Simulation summary

1. NiPdSi₄ in P4/mmm: MS0 (remark: doubtful: the cell and its end members may not have kept one structure) energy of mixing from NiSi2 and PdSi2 in the Fm-3m structure 17.36 meV/atom